We ran r2SCAN+rVV10 on monoclinic VTcBr$_2$Cl$_4$ (C2, No. 5) and found that its mean atomic volume is 23.8 A^3/atom.